Calculated properties

TiSSe in P-3m1
functional: r2SCAN
electronic DOS in a window of about ±0.2 eV centered on the Fermi energy: 0.171 states/eV per atom

CePdP in P63/mmc
functional: LDA
electronic DOS in a window of about ±0.2 eV centered on the Fermi energy: 2.772 states/eV per atom
spin polarisation near the Fermi level: 64.25 %
maximum local spin moment: 0.658 Bohr magnetons

AgLa2Y in I-4m2, on the lattice of MgLa2Y
functional: HSE06
remark: doubtful: the average over energy may be far from the value at the Fermi level itself, and can even change the other way
electronic DOS in a window of about ±0.2 eV centered on the Fermi energy: 1.431 states/eV per atom

IrSnSe4 in C2/m, monoclinic, +1.6% biaxial strain in the (100) plane, other dimensions held
functional: vdW-DF3-opt2
electronic DOS in a window of about ±0.2 eV centered on the Fermi energy: 0.686 states/eV per atom